First-principles data

Crystal & Symmetry & Case & Theory & Remark & Result & experimental value \\
\hline
AlNiMo₃Nb₃ & Pmm2 & - & HSE06 hybrid DFT & - & theoretical bandgap 0.00 eV & - \\
Al₄PAs₃ & Pmm2 & uniaxial strain ∥ [001]: -1.5% & GGA-PBEsol & - & average volume per atom 22.2 Å3/atom & - \\
AlAsO₄ & Cmmm & - & r2SCAN meta-GGA & - & formation energy per atom -2.17 eV per atom & AlAsO4 (P3121): formation enthalpy = -1431.1 kJ/mol (298.15 K) \\
InAgSTe & I2₁2₁2₁ & - & GGA-PBEsol & - & average volume per atom 28.0 Å3/atom & - \\
Al₃GaIn₂As₆ & P3m1 & - & r2SCAN meta-GGA & without LO-TO splitting & maximum zone-center phonon frequency (no LO-TO splitting) 377 cm-1 & - \\
AuRbSeS₂ & C2/c & - & GGA-PBEsol & - & CBM effective mass 0.48 m₀ & - \\
NiAs-type SnCu & P63/mmc & +2.4% biaxial strain in the (10-10) plane, other dimensions held & GGA-PBEsol & - & lowest optical phonon frequency at Γ (imaginary shown as negative) 102.5 cm-1 & - \\
Al₂La₂O₂Se₃S & Pmc2₁ & - & SevenNet-0 (machine-learned potential) & - & G_VRH 25.32 GPa; Hill-averaged Young's modulus 67.01 GPa; ν_VRH 0.323; longitudinal sound velocity vl (polycrystalline) 4.289 km/s; polycrystalline shear wave velocity 2.192 km/s; θD from elastic constants 269.6 K & - \\
ZnMg₂SeTe₂ & I-4m2 & - & GGA-PBEsol & - & bulk elastic modulus 44 GPa & - \\
AgNi₂Y₃ & P4/mmm & - & r2SCAN meta-GGA & - & mass per unit volume 6.590 g/cm^3; mean NN distance 2.956 Å; lattice parameter a 3.429 Å; lattice parameter c 10.54 Å; mean bond length between the Ag site and its 8 nearest neighbours 3.127 Å & - \\
MgTlO6Cl & P312 & - & HSE06 hybrid DFT & doubtful & theoretical bandgap 1.04 eV & - \\
Au₂YCaGe₂ & P-3m1 & - & PET-OMat-S (machine-learned potential) & - & average volume per atom 22.2 Å3/atom & - \\
PbZnSe2 & Cm & - & BEEF-vdW & - & CBM effective mass 0.65 m₀ & - \\
Pt₃TeS₄Se & R3 & - & rVV10 & - & average volume per atom 20.8 Å3/atom & - \\
LaMg₂Ca & Fm-3m & - & r2SCAN meta-GGA & - & ρ(300 K) 41.7 micro-ohm cm & - \\
MoC & Cmcm & P = 4 GPa & r2SCAN meta-GGA & - & N(E) within ~0.2 eV of EF 0.468 states/eV per atom; mean Fermi velocity ⟨vF⟩ 6.150 10⁵ m/s & - \\